Simulation summary

PBEsol on r²SCAN geometries gives the recoil ejection of S from the surface of two-dimensional WS2 monolayer (topmost S, bonded to 3 W atoms of the slab, initial velocity along the outward normal, 1.39 nm² supercell, T = 0 K) (remark: not checked against measurements) an energy to remove a neutral S atom to infinity without relaxation of 6.84 eV.